DFT results

| Crystal | Symmetry | Case | Method | Result | observed |
|---|---|---|---|---|---|
| hexagonal LiBaSb | #194 | temperature: 300 | DFT-HSE06 | highest principal lattice thermal conductivity at 300 K from the Peierls–Boltzmann equation with the HSE06 hybrid functional 3.53 W m-1 K-1; isotopically pure mean κ$_{L}$ at 300 K (HSE06, BTE) 3.46 W m-1 K-1; fraction of the scattering of heat-carrying phonons arising from four-phonon (4ph) processes in an HSE06 Boltzmann transport calculation at 300 K 26.1 %; phonon mean-free-path at a normalised accumulated thermal conductivity of 0.5 at 300 K (Peierls–Boltzmann equation, HSE06) 23.7 nm; lattice contribution to the a-axis thermal conductivity at 300 K (HSE06 + BTE) 3.53 W m-1 K-1; lattice thermal conductivity along the b axis at 300 K from the Boltzmann transport equation with HSE06 3.53 W m-1 K-1 | - |
| AlTaO4 | Pbcn | - | DFT-HSE06 | highest principal lattice thermal conductivity at 300 K from the Peierls–Boltzmann equation with the HSE06 hybrid functional 13.85 W m-1 K-1 | - |
| Sc6WO12 | R-3 | - | DFT-HSE06 | highest principal lattice thermal conductivity at 300 K from the Peierls–Boltzmann equation with the HSE06 hybrid functional 6.73 W m-1 K-1 | - |
| Cu2In2Se3S | C2 | - | DFT-HSE06 | highest principal lattice thermal conductivity at 300 K from the Peierls–Boltzmann equation with the HSE06 hybrid functional 5.90 W m-1 K-1 | - |
| MgAl2O4 | R3m | temperature: 300 | DFT-HSE06 | highest principal lattice thermal conductivity at 300 K from the Peierls–Boltzmann equation with the HSE06 hybrid functional 25.88 W m-1 K-1; isotopically pure mean κ$_{L}$ at 300 K (HSE06, BTE) 25.48 W m-1 K-1; fraction of the scattering of heat-carrying phonons arising from four-phonon (4ph) processes in an HSE06 Boltzmann transport calculation at 300 K 2.5 %; phonon mean-free-path at a normalised accumulated thermal conductivity of 0.5 at 300 K (Peierls–Boltzmann equation, HSE06) 93.1 nm; lattice contribution to the a-axis thermal conductivity at 300 K (HSE06 + BTE) 24.98 W m-1 K-1; lattice thermal conductivity along the b axis at 300 K from the Boltzmann transport equation with HSE06 24.98 W m-1 K-1 | MgAl2O4 (spinel, Fd-3m): thermal conductivity 15.1 W/(m K) (ceramic) |
| tetragonal zinc cyanamide | #122 | temperature: 300 | DFT-HSE06 | highest principal lattice thermal conductivity at 300 K from the Peierls–Boltzmann equation with the HSE06 hybrid functional 8.00 W m-1 K-1; isotopically pure mean κ$_{L}$ at 300 K (HSE06, BTE) 7.72 W m-1 K-1; fraction of the scattering of heat-carrying phonons arising from four-phonon (4ph) processes in an HSE06 Boltzmann transport calculation at 300 K 29.2 %; phonon mean-free-path at a normalised accumulated thermal conductivity of 0.5 at 300 K (Peierls–Boltzmann equation, HSE06) 58.8 nm; lattice contribution to the a-axis thermal conductivity at 300 K (HSE06 + BTE) 7.37 W m-1 K-1; lattice thermal conductivity along the b axis at 300 K from the Boltzmann transport equation with HSE06 7.37 W m-1 K-1 | - |
| tetragonal Ga$_{4}$GeSb$_{2}$Te | #121 | temperature: 300, grain: 1 | DFT-HSE06 | highest principal lattice thermal conductivity at 300 K from the Peierls–Boltzmann equation with the HSE06 hybrid functional 13.46 W m-1 K-1; isotopically pure mean κ$_{L}$ at 300 K (HSE06, BTE) 13.26 W m-1 K-1; fraction of the scattering of heat-carrying phonons arising from four-phonon (4ph) processes in an HSE06 Boltzmann transport calculation at 300 K 10.6 %; phonon mean-free-path at a normalised accumulated thermal conductivity of 0.5 at 300 K (Peierls–Boltzmann equation, HSE06) 125.9 nm; lattice contribution to the a-axis thermal conductivity at 300 K (HSE06 + BTE) 13.46 W m-1 K-1; lattice thermal conductivity along the b axis at 300 K from the Boltzmann transport equation with HSE06 13.46 W m-1 K-1 | - |
| orthorhombic ScAl$_{3}$N$_{4}$ | #38 | temperature: 300 | DFT-HSE06 | highest principal lattice thermal conductivity at 300 K from the Peierls–Boltzmann equation with the HSE06 hybrid functional 122.04 W m-1 K-1; isotopically pure mean κ$_{L}$ at 300 K (HSE06, BTE) 89.79 W m-1 K-1; fraction of the scattering of heat-carrying phonons arising from four-phonon (4ph) processes in an HSE06 Boltzmann transport calculation at 300 K 2.0 %; phonon mean-free-path at a normalised accumulated thermal conductivity of 0.5 at 300 K (Peierls–Boltzmann equation, HSE06) 91.1 nm; lattice contribution to the a-axis thermal conductivity at 300 K (HSE06 + BTE) 122.04 W m-1 K-1; lattice thermal conductivity along the b axis at 300 K from the Boltzmann transport equation with HSE06 74.28 W m-1 K-1 | - |
| tetragonal BaCdAsF | #129 | - | DFT-HSE06 | highest principal lattice thermal conductivity at 300 K from the Peierls–Boltzmann equation with the HSE06 hybrid functional 3.25 W m-1 K-1 | - |
| Ca4HfO6 | R-3c | - | DFT-HSE06 | highest principal lattice thermal conductivity at 300 K from the Peierls–Boltzmann equation with the HSE06 hybrid functional 3.17 W m-1 K-1 | - |
| orthorhombic NGO | #62 | - | DFT-HSE06 | highest principal lattice thermal conductivity at 300 K from the Peierls–Boltzmann equation with the HSE06 hybrid functional 6.89 W m-1 K-1 | - |
| monoclinic Zn$_{3}$SeS$_{2}$ | #9 | - | DFT-HSE06 | highest principal lattice thermal conductivity at 300 K from the Peierls–Boltzmann equation with the HSE06 hybrid functional 19.15 W m-1 K-1 | - |